Simulation summary

r2SCAN gives Al₃CoIr₂ [#123] an average volume per atom of 13 Å3/atom.

r2SCAN+rVV10 predicts that C₁₁H₂₀N₂O₃ [#1] has a shear modulus of elasticity of 7.7 GPa, a modulus of elasticity in tension of 19.6 GPa, a Poisson coefficient of 0.28, a mass per unit volume of 1.31 g/cc, an incompressibility K of 13.3 GPa and a universal anisotropy index (5G_V/G_R + K_V/K_R − 6) of 1.2.

r2SCAN gives In₂OTi₆ [#225] a shear modulus of elasticity of 58.7 GPa, a modulus of elasticity in tension of 154 GPa, a Poisson coefficient of 0.31, a mass per unit volume of 6.13 g/cc, an incompressibility K of 136 GPa and a universal anisotropy index (5G_V/G_R + K_V/K_R − 6) of 2.4.

r2SCAN gives Al₄Ga₂LaPt [#123] a La 5d projected DOS at the Fermi level (states/eV per La atom) of 0.27, a La 4f projected DOS at the Fermi level (states/eV per La atom) of 0.13, a Pt 5d projected DOS at the Fermi level (states/eV per Pt atom) of 0.044, a Ga 4s projected DOS at the Fermi level (states/eV per Ga atom) of 0.024, a Ga 4p projected DOS at the Fermi level (states/eV per Ga atom) of 0.20 and an Al 3p projected DOS at the Fermi level (states/eV per Al atom) of 0.17.

r2SCAN predicts that LaRuSn [#12] has a ρλ along the worst axis of 46.3 ×10⁻¹⁶ Ω m².

r2SCAN predicts that RhTaTi [#63] has an electric field gradient V_zz at Ti of 1.32 ×10²¹ V/m², a Ti-site field-gradient asymmetry parameter of 0.71, an abs(C_Q) for Ti of 7.88 MHz, a highest Ti NQR frequency of 1.60 MHz, an electric field gradient V_zz at Ta of -8.84 ×10²¹ V/m² and a Ta-site field-gradient asymmetry parameter of 0.51.

r2SCAN gives CoErSi₂ [#63] a mean Bader basin volume V_Bader of Er of 14.9 Å³, a mean Bader basin volume V_Bader of Co of 14.7 Å³ and a mean Bader basin volume V_Bader of Si of 16.6 Å³.

r2SCAN gives Cu₂GeLa₂Si [#187] an ε″ (interband, 0.5 eV) of 7.2, an ε″ (interband, 0.75 eV) of 21, an ε″ (interband, 1 eV) of 30, an ε″ (interband, 1.25 eV) of 32, an ε″ (interband, 1.5 eV) of 20 and an ε″ (interband, 2 eV) of 14.

r2SCAN+U shifted to the HSE06 gap predicts that Cr₂O₁₃P₄ [#14] has a long-wavelength refractive index of 1.68, an electronic part of the relative permittivity (ε_el) of 2.83, an optical constant n at 589 nm of 1.70, a double refraction at long wavelengths of 0.034, a birefringence at 589 nm of 0.038 and an Abbe's number of 51.

r2SCAN gives Na2InCrSe4 [P2/m] a magnetic moment per atom of 0.0 μB/atom.

r2SCAN predicts that Ga₃RhRu₂Zr₃ [#189] has an ε_1 at 633 nm of 12 and an optical dielectric constant (imaginary part, 633 nm) of 18.

r2SCAN gives Hf2CTe [R3m] an elastic tensor component C11 of 283 GPa, an elastic tensor component C12 of 70.4 GPa, an elastic tensor component C13 of 86.3 GPa, an elastic tensor component C33 of 304 GPa, an elastic tensor component C44 of 114 GPa and an elastic tensor component C14 of -4.5 GPa.

HSE06 predicts that As₂CoLaPd [#129] has a calculated E_g of 0.0 eV.

r2SCAN gives Ce(SeO3)2 [P21/c] a nearest-neighbour bond length d(Se–O) of 1.68 angstrom and a nearest-neighbour bond length d(Ce–O) of 2.26 angstrom.

r2SCAN predicts that Cu₃GeLa₄ [#25] has a mean Bader basin volume V_Bader of La of 26.7 Å³, a mean Bader basin volume V_Bader of Cu of 23.5 Å³ and a mean Bader basin volume V_Bader of Ge of 28.3 Å³.

r2SCAN gives Hf₂MoV₃ [#166] a wavelength at the reflectance minimum of 720 nm and a dip reflectivity R_dip of 59 %.